First-principles data

Calculations on SrCoHgGa2 (space group P4/mmm) with HSE03 yield a theoretical band gap Eg of 0.00 eV.

With r2SCAN, we obtain for Zr3In2 (space group R-3m) (at 2 GPa) a cell length a of 4.979 Å, a c-axis length of 15.41 Å, a D_calc of 7.579 g cm⁻³, an average distance from each atom to its closest neighbor of 2.963 Å and an average nearest-neighbor distance at the 14-coordinate Zr site of 3.262 Å.

Calculations on SiO2 (space group P6322) (-3% uniaxial strain along [1-100]) with PBEsol (remark: doubtful: the cell's symmetry or starting geometry may have kept it from a lower structure) yield a hole effective mass mh* harmonically averaged over directions of 1.684 m₀ and a strain-induced change in total energy of 3.579 meV/atom.

Calculations on IrCo7 (space group Fm-3m) with SevenNet-0 (machine-learned potential) yield a longitudinal wave velocity of the polycrystalline aggregate of 4.517 km/s, a transverse elastic wave velocity in the polycrystal of 2.067 km/s and a Debye temperature from elastic constants of 310.5 K.